{"compound": "(110) K surface", "space_group": "Im-3m", "system": "14.9 Å thick film", "method": "WC", "remark": "doubtful: it includes the strain energy of another functional's geometry", "surface energy σ [J m-2]": 0.12, "measured": "K (bcc, Im-3m): mean surface energy = 0.149 J/m²"}
{"compound": "(100) LaPd2Sb2 surface", "space_group": "P4/nmm", "system": "4.6 Å thick film", "method": "PBE", "remark": "doubtful: it includes the strain energy of another functional's geometry", "surface energy σ [J m-2]": 0.56}
{"compound": "TiNbCN", "space_group": "R3m", "system": "(11-20) surface, 4.6 Å film", "method": "PBE", "remark": "doubtful: it includes the strain energy of another functional's geometry", "surface energy σ [J m-2]": 3.03}
{"compound": "(11-20) omega-phase Ti surface", "system": "11.4 Å thick film", "method": "PBE", "surface energy σ [J m-2]": 2.06, "measured": "Ti (phase not stated): mean surface energy = 1.69 J/m² (at the melting point)"}